Computed values

the reaction SiFI* → SiF* + I* on Si-terminated Mo3Si(110) by harmonic transition-state theory on r²SCAN+rVV10//rev-vdW-DF2 (remark: the same calculation in rev-vdW-DF2 missed its lab check on barriers) -> base-10 logarithm of the forward reaction rate constant in s⁻¹ at 200 °C 10.4, base-10 logarithm of the forward reaction rate constant in s⁻¹ at 300 °C 10.9, base-10 logarithm of the forward reaction rate constant in s⁻¹ at 400 °C 11.2, log10 k_b (s⁻¹ per site, unit coverages) at 300 °C 9.8
surface reaction SiH2OC(CH3)(CHC(CH3)(O))(ads) → acac(ads) + SiH2(ads) on MnP-type RhSi(011) with Si termination (lattice parameters b < a < c), acac: acetylacetonate by harmonic transition-state theory on rev-vdW-DF2 (remark: this method missed its lab check on barriers) -> base-10 logarithm of the forward reaction rate constant in s⁻¹ at 200 °C 2.6, base-10 logarithm of the forward reaction rate constant in s⁻¹ at 300 °C 4.8, base-10 logarithm of the forward reaction rate constant in s⁻¹ at 400 °C 6.4, log10 k_b (s⁻¹ per site, unit coverages) at 300 °C 10.8
the reaction Al(CH3)F* → AlF* + CH3* on Al-terminated Al3Ti(110) by harmonic transition-state theory on rev-vdW-DF2 (remark: this method missed its lab check on barriers) -> base-10 logarithm of the forward reaction rate constant in s⁻¹ at 200 °C 7.0, base-10 logarithm of the forward reaction rate constant in s⁻¹ at 300 °C 7.9, base-10 logarithm of the forward reaction rate constant in s⁻¹ at 400 °C 8.6, log10 k_b (s⁻¹ per site, unit coverages) at 300 °C 12.6
reaction SiN(CH3)2* → N(CH3)2* + Si* on Si-terminated ZrSi2(021) (axes c < a < b) by harmonic transition-state theory on optB88-vdW//rev-vdW-DF2 (remark: the same calculation in rev-vdW-DF2 missed its lab check on barriers) -> base-10 logarithm of the forward reaction rate constant in s⁻¹ at 200 °C 1.7, base-10 logarithm of the forward reaction rate constant in s⁻¹ at 300 °C 3.4, base-10 logarithm of the forward reaction rate constant in s⁻¹ at 400 °C 4.6, log10 k_b (s⁻¹ per site, unit coverages) at 300 °C 1.2